Computed values

With LAK on r²SCAN geometries, we obtain for an O atom (bonded to 2 In and 1 Zn; 3.45 Å from the defect) at an O vacancy holding one H (charge +1; as H on metal; the missing O was bonded to 2 Ga and 2 Zn; nearest metals Zn at 1.7 Å, Ga at 1.7 Å, Ga at 2.3 Å, Zn at 2.6 Å and Zn at 3.6 Å) in amorphous InGaZnO4 (remark: such values missed their lab check; a learned potential made the glass) a ¹⁷O quadrupolar coupling constant C_Q of 3.80 MHz.